DFT results

formula; space group; case; functional; remark; result
Na₂ZrSeO₆; R3̄; (0001) plane strained biaxially by +2%, remaining dimensions unchanged; MS1; -; "E(ε) − E(0) 7.485 meV per atom; average of the two in-plane principal stresses (tension taken as positive) 6.435 GPa"
Hg7O3Cl2; Pbcm; -2% biaxial strain in the (001) plane; DFT-LDA; doubtful: it relaxed to a cell whose proportions differ from the given one's by over 8%; "E(ε) − E(0) 3.573 meV per atom; average of the two in-plane principal stresses (tension taken as positive) -1.261 GPa"
Ga3AlPAs3; Pmm2; +3% uniaxial strain along [100], other dimensions held; SCAN; -; "E(ε) − E(0) 9.102 meV per atom; uniaxial stress (tension positive) 4.252 GPa"
Pb₃Si₃N₈; P6̄; (0001) plane strained biaxially by +1.6%, remaining dimensions unchanged; MS1; -; "E(ε) − E(0) 4.355 meV per atom; average of the two in-plane principal stresses (tension taken as positive) 3.706 GPa"
C₆H₁₆B₂Cl₄N₂; P1̄; (001) plane strained biaxially by +4.5%, remaining dimensions unchanged; r2SCAN+D3(BJ); -; "E(ε) − E(0) 2.645 meV per atom; average of the two in-plane principal stresses (tension taken as positive) 0.760 GPa"
Fe₅Pt₄Ni; Pmmm; biaxially strained by +3.6% in the (001) plane; EAM (force field); -; "E(ε) − E(0) 27.32 meV per atom; average of the two in-plane principal stresses (tension taken as positive) 9.770 GPa"
WCl₆ (tungsten hexachloride); R3̄; +6.75% [11̄00]/[112̄0] shear strain; MACE-MPA-0+D3(BJ) (machine-learned potential); -; "E(ε) − E(0) 3.408 meV per atom; shear stress τ 0.550 GPa"
AgCu₈; P3̄1m; -0.5% [11̄00] uniaxial strain; EAM (force field); -; "E(ε) − E(0) 0.121 meV per atom; uniaxial stress (tension positive) -0.628 GPa"
AgPS; Pnma; +4.5% shear strain between [010] and [100]; PET-OMAD-S (machine-learned potential); -; "E(ε) − E(0) 1.155 meV per atom; shear stress τ 0.373 GPa"
ZrCr₆Ge₆; P6/mmm; uniaxial [0001] strain of -2.25%, laterally clamped; PET-OMat-S (machine-learned potential); -; "E(ε) − E(0) 8.441 meV per atom; uniaxial stress (tension positive) -8.986 GPa"
Na₂FeC₅N₆H₄O₃; Pnnm; biaxially strained by -3% in the (001) plane; PET-MAD-S 1.6 (machine-learned potential); -; "E(ε) − E(0) 2.761 meV per atom; average of the two in-plane principal stresses (tension taken as positive) -1.146 GPa"
Na₄UO₅; I4/m; +2.25% [001] uniaxial strain; PET-OMat-S (machine-learned potential); -; "E(ε) − E(0) 2.477 meV per atom; uniaxial stress (tension positive) 2.567 GPa"